DFT results

- YScInGa (P4mm): r²SCAN unscreened Drude plasma energy 3.83 eV, minimum unscreened plasma energy over polarizations 3.73 eV, lowest plasmon energy ħω_pl 13.17 eV, Q_LSP (−ε′/ε″) at 633 nm 0.02, solar absorptance of an opaque sample 41 %, fraction of daylight transmitted by a 10-nm-thick film 19 %
- RhRuZr2 (P4/mmm, no. 123): r²SCAN unscreened Drude plasma energy 5.63 eV, minimum unscreened plasma energy over polarizations 5.56 eV, lowest plasmon energy ħω_pl 11.52 eV, solar absorptance of an opaque sample 43 %, fraction of daylight transmitted by a 10-nm-thick film 30 %, bandwidth of hyperbolic dispersion 0.00 eV
- Al2Ag9Sr3 (Immm, no. 71): r²SCAN unscreened Drude plasma energy 4.25 eV, minimum unscreened plasma energy over polarizations 3.59 eV, lowest plasmon energy ħω_pl 8.18 eV, Q_LSP (−ε′/ε″) at 633 nm 1.1, solar absorptance of an opaque sample 25 %, fraction of daylight transmitted by a 10-nm-thick film 35 %
- Cu3Ni (P4/mmm, no. 123): r²SCAN unscreened Drude plasma energy 6.57 eV, minimum unscreened plasma energy over polarizations 6.49 eV, lowest plasmon energy ħω_pl 10.80 eV, Q_LSP (−ε′/ε″) at 633 nm 0.69, solar absorptance of an opaque sample 29 %, fraction of daylight transmitted by a 10-nm-thick film 28 %
- Cu9MgSb2 (R-3m, no. 166): r²SCAN unscreened Drude plasma energy 4.27 eV, minimum unscreened plasma energy over polarizations 3.93 eV, lowest plasmon energy ħω_pl 13.80 eV, Q_LSP (−ε′/ε″) at 633 nm 0.87, solar absorptance of an opaque sample 27 %, fraction of daylight transmitted by a 10-nm-thick film 23 %
- IrRh2V (Amm2, no. 38): r²SCAN unscreened Drude plasma energy 4.89 eV, minimum unscreened plasma energy over polarizations 4.71 eV, lowest plasmon energy ħω_pl 10.53 eV, solar absorptance of an opaque sample 32 %, fraction of daylight transmitted by a 10-nm-thick film 5 %, bandwidth of hyperbolic dispersion 0.00 eV
- Al2Ti6N (I4/mmm, no. 139): r²SCAN unscreened Drude plasma energy 1.95 eV, minimum unscreened plasma energy over polarizations 1.76 eV, lowest plasmon energy ħω_pl 16.30 eV, solar absorptance of an opaque sample 46 %, fraction of daylight transmitted by a 10-nm-thick film 23 %, bandwidth of hyperbolic dispersion 0.00 eV
- PdRh2Nb2 (C2/m, no. 12): r²SCAN unscreened Drude plasma energy 4.58 eV, minimum unscreened plasma energy over polarizations 4.32 eV, lowest plasmon energy ħω_pl 11.16 eV, solar absorptance of an opaque sample 35 %, fraction of daylight transmitted by a 10-nm-thick film 15 %, bandwidth of hyperbolic dispersion 0.00 eV
- TaGdSi (P4/nmm, no. 129): r²SCAN unscreened Drude plasma energy 3.70 eV, minimum unscreened plasma energy over polarizations 1.94 eV, lowest plasmon energy ħω_pl 16.31 eV, solar absorptance of an opaque sample 51 %, fraction of daylight transmitted by a 10-nm-thick film 23 %, bandwidth of hyperbolic dispersion 0.21 eV
- Zr3RhZn2 (P4/mmm): r²SCAN unscreened Drude plasma energy 3.43 eV, minimum unscreened plasma energy over polarizations 2.79 eV, lowest plasmon energy ħω_pl 15.09 eV, Q_LSP (−ε′/ε″) at 633 nm 0.27, solar absorptance of an opaque sample 41 %, fraction of daylight transmitted by a 10-nm-thick film 25 %
- HfTiPd4Al2 (P-6m2): r²SCAN unscreened Drude plasma energy 4.10 eV, minimum unscreened plasma energy over polarizations 3.10 eV, lowest plasmon energy ħω_pl 13.59 eV, solar absorptance of an opaque sample 48 %, fraction of daylight transmitted by a 10-nm-thick film 27 %, bandwidth of hyperbolic dispersion 0.00 eV
- InRu4Hf5 (P4/mmm, no. 123): r²SCAN unscreened Drude plasma energy 2.95 eV, minimum unscreened plasma energy over polarizations 2.63 eV, lowest plasmon energy ħω_pl 12.93 eV, solar absorptance of an opaque sample 45 %, fraction of daylight transmitted by a 10-nm-thick film 20 %, bandwidth of hyperbolic dispersion 0.00 eV
- EuPd3B (Pm-3m): r²SCAN unscreened Drude plasma energy 2.99 eV, minimum unscreened plasma energy over polarizations 2.82 eV, solar absorptance of an opaque sample 46 %, fraction of daylight transmitted by a 10-nm-thick film 25 %, average interband contribution to Im(ε) in the 800–2500 nm range 26
- Co3Ni3Te8 (R-3m, no. 166): r²SCAN unscreened Drude plasma energy 3.02 eV, minimum unscreened plasma energy over polarizations 2.91 eV, lowest plasmon energy ħω_pl 18.28 eV, solar absorptance of an opaque sample 45 %, fraction of daylight transmitted by a 10-nm-thick film 26 %, bandwidth of hyperbolic dispersion 0.00 eV
- AlGa12Zn6 (R-3, no. 148): r²SCAN unscreened Drude plasma energy 6.02 eV, lowest plasmon energy ħω_pl 13.58 eV, Q_LSP (−ε′/ε″) at 633 nm 1.5, solar absorptance of an opaque sample 16 %, fraction of daylight transmitted by a 10-nm-thick film 12 %, bandwidth of hyperbolic dispersion 0.00 eV
- VTiGeC (P6_3mc, no. 186): r²SCAN unscreened Drude plasma energy 4.37 eV, minimum unscreened plasma energy over polarizations 3.74 eV, lowest plasmon energy ħω_pl 18.56 eV, solar absorptance of an opaque sample 46 %, fraction of daylight transmitted by a 10-nm-thick film 24 %, bandwidth of hyperbolic dispersion 0.00 eV